First-principles data

PET-MAD-S 1.6 (machine-learned potential) run on (001) CrB-type zirconium monosilicide surface, 9.4 Å thick film finished: specific surface energy = 1.96 J/m²
GGA-PBE run on (100) BiCuOSe surface (P4/nmm, No. 129), 7.9 Å thick film finished: specific surface energy = 0.35 J/m²
r²SCAN run on rock-salt ScN (Fm-3m), (110) surface, 11.2 Å film (remark: doubtful: it includes the strain energy of another functional's geometry) finished: specific surface energy = 3.02 J/m²
LDA run on (110) Ga₂PSb surface (Pmn2₁, No. 31), 10.7 Å thick film (remark: doubtful: it includes the strain energy of another functional's geometry) finished: specific surface energy = 0.59 J/m²
GGA-PBE run on (100) AlBP₂ surface (C2/m, No. 12), 5.9 Å thick film finished: specific surface energy = 0.61 J/m²
GGA-PBEsol run on L11 NiCu (R-3m), (10-10) surface, 5.0 Å film finished: specific surface energy = 2.36 J/m²
MACE-MPA-0 (machine-learned potential) run on L10 PtFe (P4/mmm), (110) surface, 7.6 Å film finished: specific surface energy = 2.03 J/m²
GGA-PBEsol run on (010) nickel trialuminide surface (C2/m, No. 12), 4.2 Å thick film finished: specific surface energy = 1.45 J/m²
r²SCAN run on (110) zinc blende gallium monophosphide surface (F4̄3m, No. 216), 5.8 Å thick film finished: specific surface energy = 0.96 J/m² [observed: surface energy = 0.94 J/m² ((110) face, fracture energy, fracture experiments)]
GGA-PBE run on (100) CaGe₂Mn₂ surface (I4/mmm, No. 139), 3.9 Å thick film (remark: doubtful: it includes the strain energy of another functional's geometry) finished: specific surface energy = 1.45 J/m²
MACE-MPA-0 (machine-learned potential) run on TaNbRu2 (P4/mmm), (110) surface, 4.3 Å film finished: specific surface energy = 2.07 J/m²
SCAN run on CsI (Fm-3m), (110) surface, 13.5 Å film (remark: doubtful: it includes the strain energy of another functional's geometry) finished: specific surface energy = 0.17 J/m²